| formula | symmetry | system | method | remark | result |
|---|---|---|---|---|---|
| HfZrO₄ | Pc | complex of substitutional Si on the Hf site and substitutional W on the Hf site, polar orthorhombic phase, Hf and Zr in alternate (001) planes, charge 0, spin 1, about C1 symmetry, nucleus: Zr with 7 O at 2.06 to 2.26 Å, 3.35 Å from the atom with the most spin | PBEsol on HSE06 geometries | - | net spin on the atom (in its Voronoi cell) 0.016 electrons |
| initially bare Ru(10-10), after adsorbing 17.4 S per nm² | - | 0.92 nm² cell | r2SCAN+rVV10 | a rebuilt layer, which a real surface needn't reach; r2SCAN+rVV10's magnetism here may be an artefact | mean Bader charge before the modification (surface Ru bonded to 1 S of the added atoms) 0.03 e; mean Bader charge after the modification (surface Ru bonded to 1 S of the added atoms) 0.08 e; mean length of the intact back bonds to Ru before the modification (surface Ru bonded to 1 S of the added atoms) 2.663 Å; mean length of the intact back bonds to Ru after the modification (surface Ru bonded to 1 S of the added atoms) 2.668 Å |
| Si₃N₄/Al₀.₂₅Ga₀.₇₅N system (polar Al₀.₂₅Ga₀.₇₅N orientations) | - | N atom (bonded to 2 Al at 1.88 to 1.97 Å, 1 Si at 1.93 Å and 1 Ga at 2.12 Å; 3.3 Å from the defect's centre; 0.4 Å into the Al0.25Ga0.75N from the interface at the N face (000-1) of Al0.25Ga0.75N) at an N vacancy (charge +1; 3.3 Å into the Al0.25Ga0.75N from the interface at the N face (000-1) of Al0.25Ga0.75N) in a stack | r2SCAN ΔSCF on HSE06 geometries | atoms' shifts narrowly missed their lab check; one small model of the interface | core-level N 1s binding-energy shift (relative to the same atom without the defect) 0.49 eV |
| non-crystalline In-Ga oxide of metal composition In:Ga = 2:1 | - | O atom (bonded to 2 In and 2 Ga; 3.34 Å from the defect) at an O vacancy (charge 0; the missing O was bonded to 1 In and 2 Ga; nearest metals In at 1.8 Å, Ga at 1.8 Å, Ga at 2.7 Å, Ga at 3.0 Å and In at 3.6 Å) | r2SCAN meta-GGA | such values missed their lab check; a learned potential made the glass; the structure isn't a minimum in HSE06; it may ionize in a larger cell | quadrupole coupling C_Q of ¹⁷O -1.16 MHz; field-gradient asymmetry η 0.69 |
| aqueous species Sc(C₆H₅O₂)(H₂O)₆²⁺ | - | pentagonal bipyramidal, singlet, ligand bound by 1 phenolic O, protonated at phenolic O; ligand, in any protonation state: catecholate | B3LYP-D4/C-PCM with no outer waters | - | highest harmonic wavenumber 3835 cm-1 |
| GaP | - | substitutional Nb on the Ga site, net spin 1 μB at charge +1 and 2 μB at charge 0 | HSE06 hybrid DFT | such values missed their lab check | relaxation energy (charge +1, from the geometry of charge 0) 0.12 eV; Huang Rhys factor (charge +1, from the geometry of charge 0) 4.4; effective phonon energy (charge +1, along the +1/0 configuration coordinate) 25 meV; relaxation energy (charge 0, from the geometry of charge +1) 0.12 eV; Huang Rhys factor (charge 0, from the geometry of charge +1) 4.4; effective phonon energy (charge 0, along the +1/0 configuration coordinate) 26 meV |
| [Mn(C₃H₂O₄)(H₂O)₄]⁺ in aqueous solution | - | octahedral, quintet, ligand bound by 2 carboxyl O; ligand, in any protonation state: malonate | ωB97M-V/SMD//B3LYP-D4 with 12 explicit outer waters | a structure keeps a stray imaginary mode | total intrinsic atomic orbital charge on the outer waters 0.44 e |
| hydroxylated α-Al₂O₃(0001) slab carrying 15.3 bridging OH groups per square nanometer of surface | - | O atom (in a molecule with no bond to the surface; bonded to H and P; donating an H bond to O; one of 2 alike) of intact adsorbed BuPO3H2, coverage 0.73 per nm² | HSE06 ΔSCF on r2SCAN+rVV10 geometries | not checked against measurements | core-level O 1s binding-energy shift (relative to O bonded to H and P in gaseous BuPO3H2) -2.73 eV |